Computed values

In3Se2S2 (space group C2/m) was studied in PBEsol, where its logarithmically averaged phonon energy ħω_log equals 13.7 meV, its London penetration depth λL in the clean limit equals 68 nm, its ξ_clean equals 1203 nm and its λ⟨ω²⟩ equals 130 meV². Within r2SCAN, Ta2Rh3Ge (space group P63/mmc) is found to have an rms Fermi velocity of 3.32 10⁵ m/s, a plasma frequency along the a axis of 3.26 eV, a plasma frequency ωp along b of 3.26 eV and a plasma frequency along the c axis of 3.70 eV. Within HSE06, Sr3Ga4O9 (space group P-1) is found to have a calculated direct gap Eg^dir of 4.73 eV, a mass per unit volume of 4.67 g/cc and a formation energy with respect to competing phases of -15 meV per atom. Within PBEsol, Ga2MgY2 (space group P4/mbm) is found to have an atomic volume of 22.6 Å^3/atom. V2SiC (space group P6_3/mmc) was studied in r2SCAN, where its minimum over directions of the r2SCAN phonon-limited resistivity ρ at 300 K equals 21.59 μΩ-cm. Within HSE06, Zn2Na2O3 (space group P2_1/c) is found to have a calculated E_gap of 2.72 eV. the YCrB2O6(10-14) surface (space group R-3) was studied in r2SCAN, where its specific surface energy equals 1.04 J/m^2. BaK2O2 (space group P-3m1) was studied in HSE06, where its calculated E_gap equals 3.76 eV. Within r2SCAN, the Al3Ag5(31-1) surface (space group C2/m) is found to have a specific surface energy of 0.83 J/m^2. Within strained cells' stresses (r²SCAN), Mg2K2Si2O7 (space group P-31m) is found to have an AMSET input longitudinal modulus of 234 GPa. laitakarite (Bi4Se3) was studied in HSE06, intrinsic part, bands filled at 300 K, where its spin Hall conductivity (HSE06) equals 375 ħ/e S/cm and its SHC for spin along the spin-current direction (HSE06) equals 134 ħ/e S/cm. Within r²SCAN with independent particles and HSE06's gap, where absorption reaches 1 per μm, Sn2Ca3O7 (space group Cmc2_1) (remark: by direct transitions alone, 0.20 eV above the indirect gap) is found to have a photon energy at α = 1 × 10⁴ cm⁻¹ of 4.70 eV. Within revTPSS, C15b Ni4MgCa is found to have a ΔHf of -0.11 eV per atom. W3TeO12 (space group P1) was studied in r²SCAN+U, where its magnetization M equals 0.00 μB per atom. BiAgTe2 (space group R-3m) was studied in r2SCAN, where its shear modulus of elasticity equals 19 GPa and its Young's modulus equals 51 GPa. Within HSE06, LiSiS2 (space group P2/m) is found to have a calculated direct gap Eg^dir of 2.95 eV, a mass per unit volume of 2.18 g/cc and a formation energy with respect to competing phases of 46 meV per atom.